Simulation summary

[r2SCAN-D4//ωB97X-D3(BJ)] gaseous SF4Br, name: bromotetrafluorosulfur (remark: not checked against measurements; a species has a lower, rearranged form; the neutral has a lower form; this method's vertical and adiabatic electronic energies are in an impossible order, so at least one is poor): adiabatic electron affinity = 4.67 eV
[r2SCAN + harmonic transition-state theory] near-interface Si dangling bond (back bonds: 2 Si, 1 O) in HfSiO4 on Si(001), 0.7 Å into the Si from interface 1, the upper (001) face of Si against HfSiO4, total charge -1, reaction: Si-H + H in a bond of the channel → bare Si + H2 (remark: one path at one site in one model; the bonds that change differ from those named; the H2 is bound to the site; the reactants have a lower arrangement; only H's modes are counted, with one too many at the saddle; no tunnelling; the same calculation in HSE06 missed its lab check): forward kinetic isotope effect, kH/kD, at 125 °C = 2.2, forward kinetic isotope effect, kH/kD, at 400 °C = 1.4
[G0W0@ωB97X-D3(BJ)//ωB97X-D3(BJ)] gaseous InMe(OMe)2, name: dimethoxo(methyl)indium (remark: not checked against measurements): binding energy of the occupied level numbered 14 from the HOMO, degenerate sets counted once = 29.7 eV
[r²SCAN] a-In-Ga-O (cation ratio In:Ga = 1:5), O atom (bonded to 1 In and 2 Ga; 2.77 Å from the defect) at interstitial H (charge -1; as H on metal; nearest metals Ga at 1.6 Å, Ga at 2.9 Å, In at 3.4 Å, In at 3.4 Å and Ga at 3.5 Å) (remark: not checked against measurements; a learned potential made the glass; usually not the lowest form at this charge; without the cell's charged background, about 0.2 eV higher per unit of positive charge; with the core hole its sign may differ): O 1s XPS binding energy shift (initial-state approximation) referenced to the mean of all O sites in the defect-free film = -0.34 eV, O 1s binding energy shift in the initial-state approximation, relative to the same atom without the defect = -0.02 eV